{"formula": "cubic CuZn", "sg": "No. 221", "case": "under uniaxial tension along [111], all other stress components relaxed", "xc": "r2SCAN", "lowest phonon frequency (over a small supercell's wavevectors without the translations, negative if imaginary, at 2.5% tensile strain) [THz]": 0.64}
{"formula": "cubic elemental ruthenium (Ru)", "sg": "No. 225", "case": "(111)[11-2] shear with a fixed superimposed hydrostatic pressure of 4 GPa, other stresses relaxed to their hydrostatic values, stress and strain in excess of the hydrostatic preload", "xc": "r2SCAN", "lowest phonon frequency (over a small supercell's wavevectors without the translations, negative if imaginary, at 7% shear strain) [THz]": 2.39}
{"formula": "CuI", "sg": "F-43m", "case": "in tension along [111], other stresses relaxed", "xc": "r2SCAN", "lowest phonon frequency (over a small supercell's wavevectors without the translations, negative if imaginary, at 13.8% tensile strain) [THz]": 1.05}
{"formula": "WC", "sg": "P-6m2", "case": "WC-type structure, in compression along [10-10], other stresses relaxed", "xc": "r2SCAN", "remark": "past the first instability in r2SCAN", "lowest phonon frequency (over a small supercell's wavevectors without the translations, negative if imaginary, at 16% compressive strain) [THz]": 4.50}
{"formula": "ZrN", "sg": "Fm-3m", "case": "under a constant hydrostatic pressure of 4 GPa, in tension along [111], other stresses relaxed, stress and strain counted from the hydrostatic state", "xc": "r2SCAN", "remark": "past the first instability in r2SCAN", "lowest phonon frequency (over a small supercell's wavevectors without the translations, negative if imaginary, at 22.5% tensile strain) [THz]": -3.91, "lowest phonon frequency (over a small supercell's wavevectors without the translations, negative if imaginary, at 25% tensile strain) [THz]": -5.85, "lowest phonon frequency (over a small supercell's wavevectors without the translations, negative if imaginary, at 37.5% tensile strain) [THz]": -11.47}
{"formula": "rhombohedral antimony tritelluride (Sb₂Te₃)", "sg": "No. 166", "case": "tetradymite structure, (0001)[1-100] shear, other stresses relaxed", "xc": "r2SCAN+rVV10", "lowest phonon frequency (over a small supercell's wavevectors without the translations, negative if imaginary, at 4.4% shear strain) [THz]": 0.90}
{"formula": "cubic beryllium selenide (BeSe)", "sg": "No. 216", "case": "under uniaxial tension along [111], all other stress components relaxed", "xc": "r2SCAN", "lowest phonon frequency (over a small supercell's wavevectors without the translations, negative if imaginary, at 12.5% tensile strain) [THz]": 3.09}
{"formula": "TaC", "sg": "Fm-3m", "case": "in tension along [111], other stresses relaxed", "xc": "r2SCAN", "remark": "past the first instability in r2SCAN", "lowest phonon frequency (over a small supercell's wavevectors without the translations, negative if imaginary, at 12.5% tensile strain) [THz]": -0.47, "lowest phonon frequency (over a small supercell's wavevectors without the translations, negative if imaginary, at 15% tensile strain) [THz]": -1.42, "lowest phonon frequency (over a small supercell's wavevectors without the translations, negative if imaginary, at 17.5% tensile strain) [THz]": -1.92, "lowest phonon frequency (over a small supercell's wavevectors without the translations, negative if imaginary, at 27.5% tensile strain) [THz]": -7.04}
{"formula": "rhombohedral germanium(II) telluride (GeTe)", "sg": "No. 160", "case": "polar rhombohedral, shear system (10-11)[-12-10], other five stress components relaxed", "xc": "r2SCAN", "lowest phonon frequency (over a small supercell's wavevectors without the translations, negative if imaginary, at 5.2% shear strain) [THz]": 1.48}
{"formula": "orthorhombic zirconium oxide (ZrO₂)", "sg": "No. 29", "case": "polar o-phase (b < c < a setting), (110)[001] shear, remaining stresses relaxed", "xc": "r2SCAN", "lowest phonon frequency (of the zone-centre optical modes, negative if imaginary, at 7.9% shear strain) [THz]": 2.40}
{"formula": "hexagonal cadmium(II) sulfide (CdS)", "sg": "No. 186", "case": "wurtzite, uniaxial tension along [2-1-10], all other stress components relaxed", "xc": "r2SCAN", "lowest phonon frequency (over a small supercell's wavevectors without the translations, negative if imaginary, at 17.5% tensile strain) [THz]": 0.96}
{"formula": "trigonal zirconium disulphide (ZrS₂)", "sg": "No. 164", "case": "1T, (0001)[-1100] shear deformation, relaxed-stress conditions for all other components", "xc": "r2SCAN+rVV10", "remark": "the indices depend on the axes' setting, which may be turned 180° about c from the usual one", "lowest phonon frequency (over a small supercell's wavevectors without the translations, negative if imaginary, at 10.5% shear strain) [THz]": 1.51}
{"formula": "cubic aluminium arsenide (AlAs)", "sg": "No. 216", "case": "(110) equi-biaxial tensile straining with free Poisson relaxation perpendicular to the plane", "xc": "r2SCAN", "lowest phonon frequency (over a small supercell's wavevectors without the translations, negative if imaginary, at 14% biaxial strain) [THz]": 2.52}
{"formula": "cubic boron monophosphide (BP)", "sg": "No. 216", "case": "(111)[11-2] shear loading, all other σ_ij = 0", "xc": "r2SCAN", "lowest phonon frequency (over a small supercell's wavevectors without the translations, negative if imaginary, at 38.5% shear strain) [THz]": 5.99}